Computed values

[mBJ] Ca3Al3SbSi2O14 (P321): calculated mBJ band gap = 6.21 eV
[mBJ] wurtsalt ZrZnN2: calculated mBJ band gap = 2.75 eV
[mBJ] Cd24Mg7PbTe32 (#42): calculated mBJ band gap = 1.54 eV